Simulation summary

Compound, Space group, Case, Method, Calculated E_gap [eV]
Ga3PtSr, "I4mm, no. 107", pressurized to 5 GPa, HSE06, 0.00